Computed values

DFT-PBEsol run on Lu3TaO7 in C222_1, keeping the La3TaO7 lattice finished: calculated Eg (direct) = 3.429 eV
DFT-HSE06 run on RuIn3 in P4_2/mnm, uniaxial strain ∥ [110]: +0.8% finished: calculated Eg (direct) = 1.083 eV